Calculated properties

surface reaction CH3NC(CH3)NCH(ads) + O(ads) → CH3NC(CH3)NC(ads) + OH(ads) on Ru(10-15) by r2SCAN+rVV10//rev-vdW-DF2 (remark: not checked against measurements) => reaction energy for separately adsorbed reactants and products -0.12 eV
clean Mo(110), reaction aniline → C6H6N* + H* (by C-H scission), 1.12 nm² of surface per supercell by RPBE//r2SCAN+rVV10 (remark: not checked against measurements) => reaction energy to the adsorbed products, relative to the separated reactants -1.21 eV